Task: estimate the harmonic transition-state theory on rev-vdW-DF2 result for CH3CH(CH3)OH* → CH3C(CH3)OH* + H* on Ir(111) with 2.5 nm⁻² of preadsorbed N,N'-dimethylacetamidinate (1.61 nm² cell, Me-amd: N,N'-dimethylacetamidinate) (remark: this method missed its lab check on clean surfaces' barriers; any barrier to entering the layer is left out; may be too fast, as any rise to the separated fragments isn't counted).
Answer: log₁₀ of the reaction probability per gas-surface collision at 300 °C, without blocking by the layer -5.6

Q: What does r²SCAN with half a core hole give for an O atom (neighbours Ga at 1.87 Å (which has 4 O), Zn at 1.95 Å (4 O), Zn at 2.24 Å (5 O), In at 2.26 Å (6 O); 2.58 Å from the defect) at an O vacancy (charge +2; the missing O was bonded to 1 In, 1 Ga and 2 Zn; nearest metals Zn at 2.2 Å, Zn at 2.4 Å, Ga at 2.5 Å, In at 2.6 Å and Ga at 3.5 Å) in amorphous InGaZnO4 (remark: such values missed their lab check; a learned potential made the glass)?
A: The O K-edge absorption onset shift relative to the same atom without the defect is -0.30 eV and the O K-edge XAS spectral centroid relative to that of the same atom in the absence of the defect is -0.18 eV.